Computed values

Calculations on a single Zn adatom at an A step (with a square microfacet) of Au(111) with transition-state theory on r2SCAN+rVV10 (remark: this method missed its lab check on barriers) yield a rate per path of descending the step by a hop (25 °C) of 4.6e+09 s⁻¹, a rate per path of descending the step by a hop (100 °C) of 1.6e+10 s⁻¹ and a rate per path of descending the step by a hop (250 °C) of 6.9e+10 s⁻¹.
With transition-state theory on PBEsol, we obtain for Mn/Rh(111) (single adatom, B step, triangular microfacet) (remark: the same calculation in r2SCAN+rVV10 missed its lab check on barriers) a rate per path of descending the step by a hop (25 °C) of 31 s⁻¹, a rate per path of descending the step by a hop (100 °C) of 4800 s⁻¹, a rate per path of descending the step by a hop (250 °C) of 1.5e+06 s⁻¹ and a rate per path of descending the step by a hop (400 °C) of 3.5e+07 s⁻¹.
With transition-state theory on RPBE with PBEsol's prefactor, we obtain for a single adatom of Ir at a step of type A (square microfacet) on Pt(111) (remark: the same calculation in r2SCAN+rVV10 missed its lab check on barriers; functionals disagree on its spin) a rate per path of descending the step by a hop (25 °C) of 1900 s⁻¹, a rate per path of descending the step by a hop (100 °C) of 130000 s⁻¹, a rate per path of descending the step by a hop (250 °C) of 1.5e+07 s⁻¹ and a rate per path of descending the step by a hop (400 °C) of 2.2e+08 s⁻¹.
Calculations on a single adatom of Sn at a step of type A (square microfacet) on Hf(0001) with transition-state theory on PBEsol (remark: the same calculation in r2SCAN+rVV10 missed its lab check on barriers) yield a rate per path of descending the step by a hop (25 °C) of 8.6e-06 s⁻¹, a rate per path of descending the step by a hop (100 °C) of 0.026 s⁻¹, a rate per path of descending the step by a hop (250 °C) of 230 s⁻¹ and a rate per path of descending the step by a hop (400 °C) of 37000 s⁻¹.
With transition-state theory on r2SCAN+rVV10 with PBEsol's prefactor, we obtain for Nb/Pd(111) (single adatom, B step, triangular microfacet) (remark: this method missed its lab check on barriers; the adatom is metastable, as it's lower once it enters or rearranges the surface; the slab's magnetism may be an artefact) a rate per path of descending the step by a hop (25 °C) of 9.6e-12 s⁻¹, a rate per path of descending the step by a hop (100 °C) of 5.2e-07 s⁻¹, a rate per path of descending the step by a hop (250 °C) of 0.13 s⁻¹ and a rate per path of descending the step by a hop (400 °C) of 120 s⁻¹.
With transition-state theory on PBEsol with r2SCAN+rVV10's prefactor, we obtain for a single Ru adatom at a B step (with a triangular microfacet) of Os(0001) (remark: the same calculation in r2SCAN+rVV10 missed its lab check on barriers; functionals disagree on its spin) a rate per path of descending the step by a hop (25 °C) of 13000 s⁻¹, a rate per path of descending the step by a hop (100 °C) of 580000 s⁻¹, a rate per path of descending the step by a hop (250 °C) of 4.3e+07 s⁻¹ and a rate per path of descending the step by a hop (400 °C) of 4.7e+08 s⁻¹.
With transition-state theory on r2SCAN+rVV10, we obtain for a single adatom of Mg at a step of type A (square microfacet) on Re(0001) (remark: this method missed its lab check on barriers) a rate per path of descending the step by a hop (25 °C) of 31000 s⁻¹, a rate per path of descending the step by a hop (100 °C) of 1.2e+06 s⁻¹, a rate per path of descending the step by a hop (250 °C) of 8.6e+07 s⁻¹ and a rate per path of descending the step by a hop (400 °C) of 8.9e+08 s⁻¹.
With transition-state theory on r2SCAN+rVV10, we obtain for Pd/Zn(0001) (single adatom, B step, triangular microfacet) (remark: this method missed its lab check on barriers; the adatom is metastable, as it's lower once it enters or rearranges the surface) a rate per path of descending the step by a hop (25 °C) of 140000 s⁻¹, a rate per path of descending the step by a hop (100 °C) of 3.8e+06 s⁻¹, a rate per path of descending the step by a hop (250 °C) of 1.6e+08 s⁻¹ and a rate per path of descending the step by a hop (400 °C) of 1.3e+09 s⁻¹.